Calculated properties

When AlSiP (space group P3m1, trigonal) (uniaxial [0001] strain of -1.5%) is calculated with DFT (r2SCAN), the computed minimum direct band gap is 2.227 eV.
When wurtzite InSb (space group P6_3mc, hexagonal) (uniaxial [0001] strain of +1.5%) is calculated with PBE0, the computed minimum direct band gap is 0.866 eV, the strain energy per atom is 1.000 meV atom⁻¹ and the σ_uniaxial (tensile > 0) is 1.321 GPa. Experiment gives unstrained InSb (ZnS type, F-43m) a band gap of 0.17 eV (298 K).
When K2Cu2SeTe (space group P-6m2, hexagonal) is calculated with HSEsol, the computed minimum direct band gap is 0.779 eV.
We ran DD-r2SCANH on PbGe3Si2N8 (space group R-3m, rhombohedral) and found that its computed minimum direct band gap is 2.179 eV.